HSE predicts that Ga8P4As3Sb (space group P3m1, No. 156) has a calculated energy gap of 0.5 eV.
r2SCAN+D3(BJ) gives In4Hf3PbTe4 (space group Pm, No. 6) a ρ of 8.221 g/cm^3, a nearest-neighbor distance averaged over all atoms of 2.889 Å, a lattice constant a of 7.514 Å, a b-axis length of 3.276 Å, a lattice constant c of 14.08 Å and a cell angle beta (conventional cell) of 93.32 °.
HSE gives B2 IrAl (space group Pm-3m, No. 221) ([001] axis strained uniaxially by +1.5%) (remark: doubtful) a Fermi-surface average of v_F of 9.079 10⁵ m/s.
LDA gives Co2RhNi2Al5 (space group P4mm, No. 99) (remark: doubtful) a DOS near E_F (about ±0.2 eV) of 0.595 states/eV per atom and a maximum site-projected spin moment of 0.038 μ_B.